With r²SCAN+D3(BJ), we obtain for In_Cd (next to 3 S and 1 Se) in Cd6S4SeTe in R3 (1 of 12 replaced) a substitution energy of 0.96 eV. With r²SCAN, we obtain for Al15Ga6Si2P19 in P1 (two solute atoms far from each other) (remark: doubtful: the moment doesn't fit the electron count, so bands are partly filled on this k-mesh) a net spin moment of the cell of 0.501 μB and a largest spin moment on one atom of 0.070 μB. With HSE06, we obtain for ZrCu3NaTe2S2 in Cmm2 a formation energy of -0.80 eV/atom. With HISS, we obtain for CoCdC2O6 in R-3 a calculated widest gap near the Fermi level of 5.836 eV, a calculated gap between filled and empty levels of 5.836 eV and a largest spin moment on one atom of 2.748 μB. With PBEsol, we obtain for Sb_W (site 3 of 3) in W3V2C2N3 in P3m1 (1 of 12 replaced) a substitution energy of 5.98 eV. With r²SCAN, we obtain for a (0001)-oriented surface of TaGe2 (tantalum digermanide) in P6_222 (4.5 Å thick film) a mean distance to the nearest neighbour of 2.619 Å, a distance between the film's outermost nuclei of 2.526 Å and a shortest distance between two atoms of 2.619 Å. Calculations on a (110)-oriented surface of AgAuZr2 in P4/mmm (4.3 Å thick film) with WC yield a work function of 3.73 eV. With r²SCAN, we obtain for Ta substituting for Zr (8-fold site) in Zr5GaSn3 in P63/mcm (1 in 20) a substitution energy of 0.98 eV. Calculations on Si10C9Br in P3m1 (middle pair) with B1WC yield a calculated widest gap near the Fermi level of 0.973 eV and a calculated gap between filled and empty levels of 0.848 eV. With PET-MAD-S 1.6 (machine-learned potential), we obtain for a (100)-oriented surface of PbSr4S5 in I4/mmm (8.4 Å thick film) a surface energy of 0.80 J/m2. With r²SCAN, we obtain for NiCuPt3Fe4 in Cm (remark: doubtful: it includes the strain energy of another functional's geometry) a formation energy of -0.20 eV/atom. With vdW-DF-cx, we obtain for Rh_W in wolframite-type magnesium tungstate in P2/c (1 of 8 replaced) (remark: doubtful) a calculated widest gap near the Fermi level of 1.795 eV. In experiments on undoped MgWO4 (wolframite, P2/c), the band gap is 4.06 eV (direct, optical absorption).